cubic HfTiNi4 (space group F-43m), substitutional cobalt on the nickel site, 1 in 16
functional: HSE06 hybrid DFT
DOS within ~0.4 eV of EF: 0.502 states/eV per atom

monoclinic NiPd7B4 (space group Cm)
functional: r2SCAN meta-GGA
DOS within ~0.4 eV of EF: 0.274 states/eV per atom

orthorhombic LaNiGe2 (space group Pnma)
functional: vdW-DF2
DOS within ~0.4 eV of EF: 0.441 states/eV per atom

trigonal ZrTi2Te6 (space group P-31m)
functional: DFT-LDA
DOS within ~0.4 eV of EF: 0.486 states/eV per atom

orthorhombic Hf4GaAlN2 (space group Amm2)
functional: GAM
DOS within ~0.4 eV of EF: 0.320 states/eV per atom

trigonal Y3IrPtAgIn3 (space group P3), substitutional nickel on the platinum site, 1 in 6
functional: r2SCAN meta-GGA
DOS within ~0.4 eV of EF: 0.534 states/eV per atom

tetragonal Zr2IrCo (space group P4/mmm), substitutional titanium on the zirconium site, 1 in 16
functional: r2SCAN meta-GGA
remark: not the ground state
DOS within ~0.4 eV of EF: 0.583 states/eV per atom
spin polarisation near the Fermi level: 33.63 %
net magnetic moment of the simulation cell (spin only): 13.03 Bohr magnetons
maximum spin magnetic moment on a single atom: 1.698 Bohr magnetons

tetragonal Mg3AgCu2 (space group P4/mmm), neutral copper vacancy defect, 24-atom cell
functional: HSE06 hybrid DFT
DOS within ~0.4 eV of EF: 0.277 states/eV per atom